First-principles data

* CaMg₂S₃ (No. 164): r²SCAN+rVV10 density 2.67 g/cm³, energy above competing phases 27 meV/atom, cohesive energy 4.45 eV/atom